* AlN(10-10), with one NH2 on each top Al and one H on each top N, reaction N-AlMe2* + H → N-AlMe(CH2)* + H2 (hydrogen abstraction by a radical; following N-H* + AlMe3 → N-AlMe2* + CH4; the grafted Al is bonded to one N and one NH2 of the surface), 0.93 nm² cell: r2SCAN+rVV10 (remark: not checked against measurements) adsorption energy prior to reaction (negative values indicate binding) -0.29 eV
* hydroxylated α-cristobalite SiO2(101) (4.9 OH/nm², single silanols), etch step (*NH)SiF(CH3)2 + HF(g) → *NH2 + SiF2(CH3)2(g) (HF breaking the last Si-N back bond), 1.63 nm² cell: r2SCAN+rVV10 (remark: not checked against measurements) pre-reaction adsorption energy (negative = favorable) -0.41 eV, overall reaction energy (isolated reactants to isolated products) -0.60 eV, energy change on forming the adsorbed products from the separated reactants -1.07 eV, desorption energy of the gas-phase product 0.48 eV